Calculations on near-interface trivalent germanium (two Ge back bonds, one O back bond), SiO₂ on Ge(001) (0.6 Å into the Ge from interface 1, total charge 0, reaction: Ge• + NH3 → Ge-NH2 + H) with hybrid DFT (HSE06) (remark: one path at one site in one model; the bonds that change differ from those named; the released atom ends up bonded, not free; not checked against measurements) yield an energy of the transition state relative to the neutral dangling bond alone and NH3 in the gas of 1.84 eV and an energy of the final state relative to the neutral dangling bond alone and NH3 in the gas of 1.49 eV.